We ran r2SCAN+rVV10 on free-standing 2H-WSe2 monolayer containing Zr_W beside V_Se (remark: such values missed their lab check) and found that its transition level above valence band (-1/-2) is 1.43 eV, its transition level below conduction band (-1/-2) is 0.27 eV and its transition level relative to the vacuum level (-1/-2) is -3.92 eV.
We ran hybrid DFT (HSE06) on titanium in an interstitial position in zinc blende GaAs (space group F-43m) (ground-state configuration in each charge state) and found that its transition level above valence band (+2/+1) is 0.59 eV, its pressure coefficient of the transition level's height above the valence band (+2/+1) is -21 meV/GPa and its pressure coefficient of the transition level's depth below the conduction band (+2/+1) is 138 meV/GPa.
We ran HISS on substitutional titanium on the hafnium site in orthorhombic HfO2 (space group Pca2_1) (total spin moment of 1 μB in the +1 charge state and 0 μB in the 0 charge state) (remark: the same atoms are lower as another defect; the host itself traps this carrier about as well; this method missed its lab check) and found that its transition level above valence band (+1/0) is 0.98 eV and its transition level below conduction band (+1/0) is 5.99 eV.
We ran hybrid DFT (HSE06) on substitutional aluminum on the silicon site in tetragonal HfSiO4 (space group I4_1/amd) (total spin moment of 1 μB in the 0 charge state and 0 μB in the -1 charge state) (remark: the same atoms are lower as another defect) and found that its transition level above valence band (0/-1) is 0.65 eV and its transition level below conduction band (0/-1) is 6.59 eV.
When argon in an interstitial position in corundum (Al2O3) is calculated with hybrid DFT (HSE06) (remark: the carriers may be the host's own; a lower state may be missing; the host's gap may be too narrow; this method missed its lab check), the transition level above valence band (0/-2) is 7.74 eV and the transition level below conduction band (0/-2) is 0.37 eV.
When substitutional platinum on the zirconium site in polar orthorhombic ZrO2 is calculated with DD-RSH-CAM (remark: spin-orbit coupling matters here, and is left out; less sure for a partly filled d or f shell; a charge may not be stable), the transition level above valence band (0/-1) is 3.42 eV, the transition level below conduction band (0/-1) is 3.04 eV, the transition level above valence band (-1/-2) is 3.46 eV and the transition level below conduction band (-1/-2) is 3.01 eV.
When h-BN (monolayer, free-standing), defect: B_N is calculated with dielectric-dependent range-separated hybrid r2SCAN (remark: such values missed their lab check), the transition level above valence band (+1/0) is 1.04 eV, the transition level relative to the vacuum level (+1/0) is -6.81 eV, the transition level above valence band (0/-1) is 4.92 eV and the transition level relative to the vacuum level (0/-1) is -2.92 eV.
When Mn_Mo in free-standing monolayer 2H-MoTe2 is calculated with r2SCAN+rVV10+SOC (remark: such values missed their lab check), the transition level above valence band (+1/0) is 0.14 eV, the transition level below conduction band (+1/0) is 0.90 eV, the transition level relative to the vacuum level (+1/0) is -4.81 eV, the transition level above valence band (0/-1) is 0.74 eV, the transition level below conduction band (0/-1) is 0.30 eV and the transition level relative to the vacuum level (0/-1) is -4.21 eV.
We ran G₀W₀@r2SCAN + r2SCAN+rVV10 relaxation energies on substitutional platinum on the molybdenum site in 2H-MoS2 (remark: spin-orbit coupling matters here, and is left out; less sure for a partly filled d or f shell; a charge may not be stable; a doubtful quasiparticle; not converged with the cell's size; not checked against measurements) and found that its transition level above valence band (-1/-2) is 1.38 eV.
When the vacancy-boron pair (v_C–B_C) in 3C-SiC (space group F-43m) (ground-state configuration in each charge state) is calculated with DFT (r2SCAN) (remark: not checked against measurements), the transition level above valence band (+1/0) is 1.58 eV, the pressure coefficient of the transition level's height above the valence band (+1/0) is -5 meV/GPa and the pressure coefficient of the transition level's depth below the conduction band (+1/0) is 2 meV/GPa.
When substitutional phosphorus on the silicon site in alpha-quartz SiO2 (total spin moment of 0 μB in the +1 charge state and 1 μB in the 0 charge state) is calculated with DFT (r2SCAN) (remark: one charge is never the lowest (negative U); this method missed its lab check), the transition level above valence band (+1/0) is 5.40 eV and the transition level below conduction band (+1/0) is 1.21 eV.
We ran DD-RSH-CAM + a hydrogenic model with r2SCAN's band mass on lithium in an interstitial position in alpha-As2Te3 (remark: a lower state may be missing; spin-orbit coupling matters here, and is left out; this method missed its lab check) and found that its transition level above valence band (+1/0) is 0.59 eV and its transition level below conduction band (+1/0) is 0.00 eV.
As measured, Si (Fd-3m) has a defect level below the conduction band of 0.58 eV (for Rh, donor, substitutional, DLTS). We ran hybrid DFT (HSE06) on rhodium on a lattice site in diamond cubic Si (space group Fd-3m) (remark: less sure for a partly filled d or f shell) and found that its transition level above valence band (+1/0) is 0.54 eV and its transition level below conduction band (+1/0) is 0.60 eV.
When substitutional titanium on the silicon site in beta-Si3N4 (space group P6_3/m) (ground-state configuration in each charge state) is calculated with DFT (r2SCAN) (remark: not checked against measurements), the transition level above valence band (-1/-2) is 4.74 eV, the pressure coefficient of the transition level's height above the valence band (-1/-2) is 12 meV/GPa and the pressure coefficient of the transition level's depth below the conduction band (-1/-2) is 2 meV/GPa.
When Te adatom on free-standing monolayer 2H-WTe2 is calculated with r2SCAN+rVV10 (remark: the carrier is lower when delocalised; such values missed their lab check), the transition level above valence band (0/-1) is 1.65 eV, the transition level below conduction band (0/-1) is -0.47 eV and the transition level relative to the vacuum level (0/-1) is -3.23 eV.
We ran rev-vdW-DF2 on Mo_W–H_ad complex in free-standing monolayer 2H-WS2 (remark: the same atoms are lower as another defect; such values missed their lab check) and found that its transition level above valence band (+1/0) is 0.80 eV, its transition level below conduction band (+1/0) is 1.06 eV and its transition level relative to the vacuum level (+1/0) is -5.12 eV.
We ran HISS on Te on O's site in β-Ga2O3 (space group C2/m) (on the O site with 3 Ga neighbours at a mean 1.91 Å, net spin 0 μB at charge +6 and 1 μB at charge +5, in a metastable form at charge +6) (remark: it has rearranged away from the named sites; the same atoms are lower as another defect; one charge is never the lowest (negative U); an unsure charge correction; this method missed its lab check) and found that its transition level above valence band (+6/+5) is 2.27 eV and its transition level below conduction band (+6/+5) is 3.12 eV.
We ran r2SCAN+rVV10 on r2SCAN geometries on an extra Sn atom in amorphous Al2O3 (mean over cells' lowest sites) (remark: not checked against measurements; a learned potential made the glass) and found that its transition level above valence band (+4/+2) is 0.71 eV and its transition level above valence band (+2/0) is 3.14 eV.
We ran r2SCAN with HSE06 band edges on substitutional tungsten on the aluminum site in YAG (Y3Al5O12) (space group Ia-3d) (16a site, CN = 6 (O), d_avg = 1.92 Å) (remark: spin-orbit coupling matters here, and is left out; less sure for a partly filled d or f shell; the carriers may be the host's own; a charge may not be stable; the host's gap may be too narrow) and found that its transition level above valence band (0/-1) is 5.97 eV and its transition level below conduction band (0/-1) is 0.28 eV.
When the arsenic-arsenic pair (As_N–As_N) in wurtzite GaN (space group P6_3mc) (ground-state configuration in each charge state) is calculated with hybrid DFT (HSE06) (remark: not checked against measurements), the transition level above valence band (+1/0) is 1.35 eV, the pressure coefficient of the transition level's height above the valence band (+1/0) is 7 meV/GPa and the pressure coefficient of the transition level's depth below the conduction band (+1/0) is 31 meV/GPa.
When a same-plane nearest-neighbor selenium vacancy pair in an isolated 2H-MoSe2 monolayer is calculated with r2SCAN+rVV10+SOC (remark: such values missed their lab check), the transition level above valence band (+1/0) is -0.55 eV, the transition level below conduction band (+1/0) is 2.01 eV, the transition level relative to the vacuum level (+1/0) is -6.03 eV, the transition level above valence band (0/-1) is 1.10 eV, the transition level below conduction band (0/-1) is 0.37 eV and the transition level relative to the vacuum level (0/-1) is -4.38 eV.
We ran DD-RSH-CAM on Sc on Mg's site in rutile MgF2 (space group P42/mnm) (remark: less sure for a partly filled d or f shell; a charge may not be stable; the host's gap may be too wide; this method missed its lab check) and found that its transition level above valence band (0/-1) is 14.17 eV and its transition level below conduction band (0/-1) is 0.03 eV.
When substitutional lead on the tantalum site in B-Ta2O5 (space group C2/c) is calculated with hybrid DFT (HSE06) (remark: spin-orbit coupling matters here, and is left out; the host's gap is unsure; not checked against measurements), the transition level above valence band (0/-1) is 0.95 eV, the transition level below conduction band (0/-1) is 3.81 eV, the transition level above valence band (-1/-3) is 3.37 eV and the transition level below conduction band (-1/-3) is 1.39 eV.
We ran DD-RSH-CAM on nitrogen in an interstitial position in cubic In2O3 (remark: a lower state may be missing; the host's gap may be too wide; this method missed its lab check) and found that its transition level above valence band (+3/+2) is 1.73 eV and its transition level below conduction band (+3/+2) is 1.94 eV.